Computed values

Within rev-vdW-DF2, the band of the O-H stretch of hydrogen-bonded OH bonded to Si (the lower in wavenumber of 2 such; one mode per cell) at the reacting site after the step Hf-O-H* + SiCl4 → Hf-O-SiCl3* + HCl (earlier: HfCl4 binds at O-H and loses Cl as HCl, then H2O replaces the grafted group's Cl with OH, releasing HCl (three times)) on SiO2(101) (α-cristobalite, 4.9 single silanols/nm²) (computational cell 1.6 nm² in area) (remark: the product may have lower forms) is found to have a mean length of the stretching bonds of 0.991 Å.
Within rev-vdW-DF2, the band of the Ge-H stretch of GeH bonded to Ge and two Si (one mode per cell) at the reacting site after the step SiH2Cl2(g) → SiHCl2* + H* (at the two atoms of one dimer (bare Ge and bare Ge)) on bare silicon (001) surface with a 2×1 reconstruction (computational cell 2.4 nm² in area) (remark: the product may have lower forms) is found to have a mean length of the stretching bonds of 1.554 Å.